Calculated properties

α-quartz SiO2(10-10) with 7.6 vicinal silanols per nm², etch step (*O)3SiF + HF(g) → (*O)2SiF2 + *OH (HF breaking the Si-O back bond), 1.31 nm² cell by transition-state theory on HSE06-D3(BJ)//r2SCAN+rVV10 with a CCSD(T) cluster correction (remark: r2SCAN+rVV10 missed its lab check on barriers; a lower path may exist) -> log10 of the rate of crossing the barrier in s⁻¹ (from the gas at 1 Torr, per free site, 25 °C) -21.5, log10 of the rate of crossing the barrier in s⁻¹ (from the gas at 1 Torr, per free site, 250 °C) -11.4, log10 of the rate of crossing the barrier in s⁻¹ (from the gas at 1 Torr, per free site, 600 °C) -5.9, log10 of the rate constant of crossing the barrier in s⁻¹ (from the adsorbed state, 25 °C) -21.3, log10 of the rate constant of crossing the barrier in s⁻¹ (from the adsorbed state, 250 °C) -6.9, log10 of the rate constant of crossing the barrier in s⁻¹ (from the adsorbed state, 600 °C) 0.8